| Formula | Symmetry | System | Theory | Remark | Result |
|---|---|---|---|---|---|
| Al3Ru2 | #139 | +1.12% [100]/[001] shear strain | v2-sregTM | - | DOS within ~0.2 eV of EF 0.265 states/eV per atom |
| ZnCdMn2O4 | #121 | - | DFT-r2SCAN | not the ground state; without LO-TO splitting | highest Γ-point phonon frequency 510 cm^-1 |